| compound | case | functional | remark | energy to split into adsorbed clusters of 2 and 2 atoms [eV] |
|---|---|---|---|---|
| 4-atom Ni nanocluster on β-Si3N4(10-10) whose surface holds 4.5 NH2 and 4.5 NH per nm² | most stable configuration found, no reaction with the surface | r²SCAN+rVV10 | this method missed its lab check; an atom lies within the surface; rests on an intact structure that is metastable against reacting with the surface | 2.06 |